wurtzite MgTe in P63mc, P substituting for Te, under -0.75% of biaxial strain in the (0001) plane, 12.5% P
functional: HSE03
remark: doubtful
cell spin magnetic moment: 0.250 μ_B
max. atomic spin moment m_s: 0.076 μ_B

Zr3Co2Ni2Si5 in Pmm2, Ru substituting for Co (next to 6 Si and 2 Zr), 1 in 4
functional: MACE-MPA-0 (machine-learned potential)
substitution energy E_sub: 0.09 eV